According to DFT-r2SCAN, LaBi3Mo4N12 (C2) has a volume per atom of 17 Å³ per atom.

According to DFT-r2SCAN, Sn₃Ge₂SiN₈ (R3m, No. 160) has a volume per atom of 11 Å³ per atom.

According to DFT-r2SCAN, TlIF₆ (R-3m, No. 166) has a volume per atom of 18 Å³ per atom.

At the DFT-HSE06 level, FePd7 (Fm-3m) (+1.5% biaxial strain in the (110) plane) shows a theoretical E_g of 0.0 eV.